Simulation summary

* Co5W in P-62m, #189, (10-10) face, 11.3 Å film: r2SCAN meta-GGA (remark: doubtful) E_vac − E_F 4.55 eV
* Sn2SbSe4 in Fdd2, #43, (100) face, 3.5 Å film: r2SCAN meta-GGA (remark: doubtful) E_vac − E_F 5.28 eV
* GaCu2Y2 in C2/c, #15, (010) face, 10.8 Å film: r²SCAN+SOC E_vac − E_F 3.36 eV
* Ni5Fe in P4/mmm, #123, (110) face, 3.5 Å film: HSE06 hybrid DFT (remark: doubtful) E_vac − E_F 4.40 eV
* MnP-type vanadium monosulfide, (110) face, 8.3 Å film: r2SCAN meta-GGA E_vac − E_F 4.35 eV
* Ga2InAu4 in R-3m, #166, (10-11) face, 10.9 Å film: DFT (PBEsol) E_vac − E_F 4.55 eV
* ZrVCN in R-3m, #166, (11-20) face, 7.7 Å film: HSE06 hybrid DFT E_vac − E_F 2.97 eV
* CaCu2Al in P63/mmc, (10-10) surface, 10.9 Å film: DFT (PBEsol) E_vac − E_F 3.32 eV
* GaY3Se2 in Immm, #71, (010) face, 11.5 Å film: r2SCAN meta-GGA E_vac − E_F 3.40 eV
* VZr2Te6, isolated sheet: HISS (remark: doubtful: this k-mesh is coarse for a metal) E_vac − E_F 5.22 eV
* Zr5Hf4Mg in P4/mmm, #123, (101) face, 9.3 Å film: SOGGA E_vac − E_F 3.43 eV
* Pt2TaMg in P4/mmm, #123, (110) face, 12.1 Å film: MS1 E_vac − E_F 4.51 eV
* InAuPdY in F-43m, #216, (110) face, 4.8 Å film: HSE06 hybrid DFT E_vac − E_F 3.53 eV
* FeMn2Ge, thin film exposing the (110) face, about 8 Å thick: r2SCAN meta-GGA (remark: doubtful) E_vac − E_F 4.53 eV
* BiUTe in P4/nmm, #129, (001) face, 8.9 Å film: HSE06 hybrid DFT E_vac − E_F 4.88 eV
* CoNbSi in P4/nmm, #129, (001) face, 12.3 Å film: TM E_vac − E_F 3.37 eV
* TiZrHf2N2 in Amm2, #38, (010) face, 3.7 Å film: r2SCAN meta-GGA E_vac − E_F 3.75 eV
* Sn2Al2Ba in P4/nmm, #129, (100) face, 7.6 Å film: DFT (PBEsol) E_vac − E_F 3.71 eV
* IrPt in R-3m, (10-11) surface, 4.7 Å film: r2SCAN meta-GGA E_vac − E_F 5.56 eV
* La6GeSe5 in C2/m, (010) surface, 6.4 Å film: r²SCAN+SOC (remark: doubtful) E_vac − E_F 2.31 eV
* Sc2HfPd3Ge3 in Amm2, (010) surface, 5.8 Å film: vdW-DF3-opt2 E_vac − E_F 3.83 eV
* YPd2Si in Pnma, (100) surface, 10.9 Å film: r²SCAN+SOC E_vac − E_F 4.45 eV
* Ni2Co2Ru3 in Cm, #8, (010) face, 6.4 Å film: HISS (remark: doubtful: the run may have ended in a false, metastable or unconverged electronic or spin state) E_vac − E_F 4.15 eV
* Cu2InSn in Pmmn, (100) surface, 4.1 Å film: HISS+SOC E_vac − E_F 4.48 eV
* W4V5Nb in P4/mmm, #123, (101) face, 12.0 Å film: BLYP E_vac − E_F 3.09 eV
* Zn2ZrMg, thin film exposing the (110) face, about 9 Å thick: DFT (PBEsol) E_vac − E_F 3.87 eV
* Ti2Ga5 in P4/mbm, (100) surface, 18.1 Å film: v2-sregTM E_vac − E_F 3.94 eV
* Nb2ZrHfSi2 in I4mm, #107, (100) face, 3.8 Å film: HSE06 hybrid DFT E_vac − E_F 3.74 eV
* SnAu3Sb2 in I4/mmm, #139, (100) face, 4.0 Å film: r²SCAN+SOC E_vac − E_F 4.56 eV
* IrMnMoSi in F-43m, #216, (110) face, 8.4 Å film: vdW-DF (remark: doubtful) E_vac − E_F 4.43 eV
* Bi6AgPt in R-3, #148, (11-20) face, 7.0 Å film: HSE06 hybrid DFT E_vac − E_F 4.00 eV
* La5YSb6 in C2/m, (010) surface, 6.8 Å film: r2SCAN meta-GGA E_vac − E_F 3.52 eV